| Compound | Symmetry | System | Theory | Remark | Result |
|---|---|---|---|---|---|
| Sc₄PtNi₂Al | R3̄m, no. 166 | - | HSE06 | - | density of states within about 0.2 eV of the Fermi level 0.502 states/eV per atom |
| rutile-type PdF2 | P42/mnm | - | PBEsol | doubtful: a missing or small moment may come from starting with too little spin, or none | density of states within about 0.2 eV of the Fermi level 0.785 states/eV per atom |
| Hf₃Si₂N | P3̄m1, no. 164 | - | HSE06 | doubtful: it relaxed to a cell whose proportions differ from the given one's by over 8% | density of states within about 0.2 eV of the Fermi level 0.454 states/eV per atom |
| YV₂Al₄ | I4/mmm, no. 139 | - | r2SCAN | - | density of states within about 0.2 eV of the Fermi level 0.551 states/eV per atom |
| EuSrTi2O6 | I-42m | at 4 GPa | r2SCAN | - | density of states within about 0.2 eV of the Fermi level 0.691 states/eV per atom; spin polarisation near the Fermi level 83.59 %; largest spin moment on one atom 6.380 μB |
| RuMo₃ | P2₁/m, no. 11 | - | PBEsol | - | density of states within about 0.2 eV of the Fermi level 0.911 states/eV per atom |
| Sn₂Cd₃Se₂Te₃ | Imm2, no. 44 | cell parameters taken from Sn₂Ge₃Se₂Te₃ | r2SCAN | - | density of states within about 0.2 eV of the Fermi level 0.160 states/eV per atom |
| MnFe₃PtCo | Pmm2, no. 25 | - | HSE06 | - | density of states within about 0.2 eV of the Fermi level 0.344 states/eV per atom; spin polarisation near the Fermi level -43.22 %; largest spin moment on one atom 3.646 μB |